formula  space group  theory  result
AgBiO3  C2/m  r²SCAN  EFG tensor eigenvalue Vzz for Ag 5.75 ×10²¹ V/m²; ηQ(Ag) 0.80; EFG tensor eigenvalue Vzz for Bi 13.0 ×10²¹ V/m²; ηQ(Bi) 0.49; size of the Bi NMR quadrupolar coupling CQ 133 MHz; highest nuclear quadrupole resonance frequency of bismuth 21.7 MHz
CrGeS3  P21/m  r2SCAN+rVV10  EFG tensor eigenvalue Vzz for Cr 1.34 ×10²¹ V/m²; ηQ(Cr) 0.16; size of the Cr NMR quadrupolar coupling CQ 4.86 MHz; highest nuclear quadrupole resonance frequency of chromium 2.44 MHz; EFG tensor eigenvalue Vzz for Ge -2.83 ×10²¹ V/m²; ηQ(Ge) 0.50